{"compound": "rock-salt scandium phosphide(001) slab", "space_group": "Fm-3m", "system": "15.9 Å thick", "method": "GGA-PBE", "average nearest-neighbour interatomic distance [Å]": 2.629, "height difference between the highest and lowest nuclei in the film [Å]": 13.45, "smallest interatomic separation [Å]": 2.572}
{"compound": "cubic LaB6 (lanthanum hexaboride)", "space_group": "Pm-3m", "system": "(110) surface plane, 8.8 Å thick", "method": "r²SCAN", "average nearest-neighbour interatomic distance [Å]": 1.870, "height difference between the highest and lowest nuclei in the film [Å]": 7.586, "smallest interatomic separation [Å]": 1.659}